Computed values

r2SCAN meta-GGA predicts that ThNiSb in Pnma has a magnetic moment of 0.00 μB/atom.
r2SCAN meta-GGA predicts that LaB2N3 in P63/mcm has a density of 4.85 g/cm³, an energy above competing phases of 39 meV/atom and a cohesive energy of 6.58 eV/atom.
r²SCAN+rVV10 predicts that Cu4NbS4Cl in C2 has a magnetic moment of 0.00 μB/atom.
r2SCAN meta-GGA predicts that ordered Sr0.5Ca0.5 in Fd-3m has a magnetic moment of 0.00 μB/atom.
r²SCAN+U gives Co3Sc2F15 in Pmm2 a magnetic moment of 0.00 μB/atom.
r²SCAN+U gives Sr4Sn3VO12 in P21/c a density of 6.15 g/cm³ and an energy above competing phases of 22 meV/atom.
r2SCAN meta-GGA predicts that Y4Fe3IrSi4 in P-4m2 has a theoretical band gap of 0.00 eV.
r²SCAN+D4 predicts that PtICl in Pc has a density of 7.20 g/cm³.
HSE06 hybrid DFT gives La2Be2O5 in C2/c a magnetic moment of 0.00 μB/atom.
r²SCAN+U predicts that Ac2NiCrO6 in I4/m has a theoretical band gap of 0.59 eV.
r2SCAN meta-GGA gives Mn4GeAs3 in Pmm2 a formation energy of -0.37 eV/atom.
optB86b-vdW predicts that La2TeI2 in R-3m has a depth of a free layer's highest filled level below the vacuum's of 3.93 eV, a step in the vacuum level across a free layer of 0.00 eV, a theoretical excess of a free layer's band gap over the crystal's of 0.00 eV, a net moment of a free layer of 0 μB per nm² and an exfoliation energy of 15.7 meV/Å².
r²SCAN+rVV10 gives Tl2HgF4 in I4/mmm a theoretical least direct gap of 3.27 eV.
r2SCAN meta-GGA predicts that hilgardite-type Pb2B5O9I has a density of 5.52 g/cm³, an energy above competing phases of 4 meV/atom and a cohesive energy of 5.98 eV/atom.
r²SCAN+U gives ZnMnFe4O8 in F-43m a largest atomic moment of 4.00 μB, a magnetisation of 1.14 T and a lead of parallel spins over the best other order of -113 meV per magnetic atom. When Mn0.5Zn0.5Fe2O4 (alloy, Fd-3m) is measured, the saturation magnetisation is 0.25 T (ceramic).
r2SCAN meta-GGA gives CrFeCoAl in F-43m a theoretical band gap of 0.00 eV.